First-principles data

## Cs4Mg2SnSi (space group Amm2)
DFT-PBEsol results
bulk modulus K: 12 GPa

## FeIrZn4 (space group C2/m, #12)
DFT-PBEsol results
mean Fe-site bond distance (CN = 14): 2.716 angstrom